First-principles data

DFT-HSE06 predicts that orthorhombic Zn$_4$SSe$_2$Te (Amm2, orthorhombic) has a theoretical band gap E$_g$ of 1.74 eV.